Computed values

HSE06 predicts that Si on Al's site next to Zn on Al's site in α-Al2O3 (R-3c) (charge +1, spin 1/2, about C1 symmetry, nucleus: Al with 6 O at 1.85 to 1.97 Å, 1.86 Å from the atom with the most spin) (remark: the isotropic part lacks core polarization) has an isotropic ²⁷Al hyperfine coupling a of -11.1 MHz and an axial ²⁷Al hyperfine coupling b (A∥ = a + 2b) of -0.43 MHz.